Simulation summary

Ti5Si3 (space group P63/mcm), interstitial O next to a vacancy of Ti, vacancy on the 4d Ti site
functional: PBEsol + defect scattering theory
remark: not checked against measurements; only the initial slope, as a whole at.% may add far less; only metastable, as the same atoms are lower as a pair
residual resistivity in the dilute limit (averaged over directions): 115 μΩ cm per at.%

hexagonal La₂O₃ (space group P-3m1, #164), Y-Zr pair (Y_La–Zr_La), charge 0, spin 1/2, about Cs symmetry, nucleus: La with 7 O at 2.37 to 2.97 Å, 3.62 Å from the atom with the most spin, mean of 2 alike
functional: r2SCAN on HSE06 geometries
remark: this charge is never the stable one; the isotropic part lacks core polarization
isotropic ¹³⁹La hyperfine coupling a: -9.87 MHz
axial ¹³⁹La hyperfine coupling b (A∥ = a + 2b): 3.65 MHz